Simulation summary

According to r²SCAN, Mg2TiO3 (R3m) has a formation energy of -2.8 eV/atom.
At the r²SCAN level, ScPdB3 (No. 63) shows a formation energy of -0.6 eV/atom.